DFT results

| crystal | case | functional | remark | core-level shift (CLS) of Si 2p3/2 relative to the Si atom with 3 C and one Cl as nearest neighbors in the free Me3SiCl molecule [eV] |
|---|---|---|---|---|
| bare amorphous InGaZnO$_4$ substrate | Si atom (bonded to 3 C and Cl) of intact adsorbed SiMe3Cl, surface coverage 0.86 nm⁻² | PBEsol ΔSCF on r2SCAN+rVV10 geometries | not checked against measurements; one small patch, and a learned potential made the glass; at best metastable, as a reacted form is lower | 0.45 |